With r2SCAN ΔSCF on r2SCAN+rVV10 geometries, we obtain for a surface Ti atom (bonded to 7 Si, and to Cl of the adsorbate; 0.1 Å above the adsorbate-free surface's top heavy atom) beside reacted AlCl3 (inserted into a surface bond) on bare C54-TiSi2(001) (coverage 0.64 per nm²) (remark: its lab check passed, but had no case like this; the thin slab distorts; the surface is metastable, as it has a lower form; its calibration, in a metal, may not carry over; other products may be lower) a core-level Ti 2p3/2 binding energy (from the Fermi level, calibrated to one measured line) of 454.02 eV.
With RPBE ΔSCF on r2SCAN+rVV10 geometries, we obtain for a surface Ti atom (bonded to 5 N, and to O of the adsorbate; 0.5 Å above the adsorbate-free surface's top heavy atom; one of 3 alike) beside reacted O3 (split into 3 × O (on Ti)) on bare, unpassivated (100) TiN (coverage 0.86 per nm²) (remark: its lab check passed, but had no case like this; its calibration, in a metal, may not carry over; other products may be lower) a core-level Ti 2p3/2 binding energy (from the Fermi level, calibrated to one measured line) of 454.81 eV.